Task: estimate the DFT-r2SCAN result for Ca2Ru3Ir2B4 in Fmmm.
Answer: D(EF) with spin-orbit interaction 0.55 per eV per atom and cohesive energy including spin-orbit coupling 5.93 eV atom⁻¹

Task: estimate the DFT-r2SCAN result for Nb5IrPt4 in P4/mmm.
Answer: D(EF) with spin-orbit interaction 0.59 per eV per atom and cohesive energy including spin-orbit coupling 6.56 eV atom⁻¹

Q: What does DFT-r2SCAN give for tetragonal BaAu2Sn2 in I4/mmm, no. 139?
A: The D(EF) with spin-orbit interaction is 0.39 per eV per atom.

Q: What does DFT-r2SCAN give for Sr3Pt2Ge4 in C2/m?
A: The D(EF) with spin-orbit interaction is 0.38 per eV per atom.